| Compound | Space group | Case | Method | Result |
|---|---|---|---|---|
| LaY3O6 | R3 | -1.5% biaxial strain in the (0001) plane | PBEsol | strain normal to the (0001) plane 1.772 % |
| In3P2Sb | F222 | - | PBEsol | volume 28 Å³ per atom |
| Ta2Nb2CN3 | I4/mmm, #139 | (001) in-plane biaxial strain of +3% | PBEsol | calculated band gap 0.0 eV |
| H3AlO3 | P212121, #19 | (001) in-plane biaxial strain of -1% | PBE | electron effective mass 0.42 electron masses |
| ordered Ta0.5Nb0.5Ru3 | P4/mmm, #123 | (001) in-plane biaxial strain of +0.8% | PET-MAD-S 1.6 (machine-learned potential) | volume 15 Å³ per atom |
| Hf3VWC5 | R3m, #160 | - | PET-OMat-S (machine-learned potential) | lowest optical phonon at the zone centre (negative if imaginary) 73.92 cm⁻¹ |
| Fe2CoNi | P2/m | -2% uniaxial strain along [010] | LDA | magnetic moment 1.9 μB per atom |
| ordered Sn0.5Ge0.5Se | - | isolated sheet, biaxial strain ε∥ = +2.4% | LAK | electron effective mass 0.23 electron masses |